Q: What does r2SCAN+rVV10 with HSE06 band edges give for P63/mmc WS2(0001) on Cmcm InBr(010)?
A: The valence offset (film less substrate) is -0.767 eV and the conduction offset (film less substrate) is -0.569 eV.

Task: estimate the r2SCAN+rVV10 with HSE06 band edges result for cubic PbTe(100) deposited on cubic KBr(100).
Answer: valence offset (film less substrate) 2.59 eV and conduction offset (film less substrate) -2.54 eV

Task: estimate the r2SCAN+rVV10 with HSE06 band edges result for cubic RuSi(110) deposited on half-Heusler YPtSb(110).
Answer: valence offset (film less substrate) -0.0869 eV and conduction offset (film less substrate) -0.0330 eV

Q: What does r2SCAN+rVV10 with HSE06 band edges give for Pnma SnSe(100) on I-42m Zr3GeO8(101)?
A: The valence offset (film less substrate) is 3.11 eV and the conduction offset (film less substrate) is -1.62 eV.

Q: What does r2SCAN+rVV10 with HSE06 band edges give for tetragonal InGaP2(112) [zincblende (110)] deposited on cubic MgS(100), coincidence cell 2?
A: The valence offset (film less substrate) is 1.01 eV and the conduction offset (film less substrate) is -1.04 eV.

Q: What does r2SCAN+rVV10 with HSE06 band edges give for I-42m Cu2ZnGeS4(001) on F-43m BeSe(100)?
A: The valence offset (film less substrate) is -0.473 eV and the conduction offset (film less substrate) is -2.15 eV.

Task: estimate the r2SCAN+rVV10 with HSE06 band edges result for orthorhombic KAuO2(010) deposited on monoclinic Ga2O3(100).
Answer: valence offset (film less substrate) 3.19 eV and conduction offset (film less substrate) 1.92 eV

Q: What does r2SCAN+rVV10 with HSE06 band edges give for monoclinic LaNbO4(22-1) deposited on tetragonal SrMoO4(112)?
A: The valence offset (film less substrate) is 0.692 eV and the conduction offset (film less substrate) is 0.771 eV.

Q: What does r2SCAN+rVV10 with HSE06 band edges give for trigonal CaMg2Bi2(0001) deposited on cubic GaAs(110), coincidence cell 3?
A: The valence offset (film less substrate) is 1.05 eV and the conduction offset (film less substrate) is 0.318 eV.

Task: estimate the r2SCAN+rVV10 with HSE06 band edges result for cubic Gd2O3(110) deposited on orthorhombic GdAlO3(001) (remark: 4f levels left out).
Answer: valence offset (film less substrate) 0.182 eV and conduction offset (film less substrate) -1.26 eV

Q: What does r2SCAN+rVV10 with HSE06 band edges give for Pbca PdS2(001) on Fd-3m Si(110), fit 2?
A: The valence offset (film less substrate) is 0.214 eV and the conduction offset (film less substrate) is 0.00436 eV.

Q: What does r2SCAN+rVV10 with HSE06 band edges give for rhombohedral Ba3As2O8(01-12) deposited on tetragonal CuInS2(110)?
A: The valence offset (film less substrate) is -2.96 eV and the conduction offset (film less substrate) is 2.12 eV.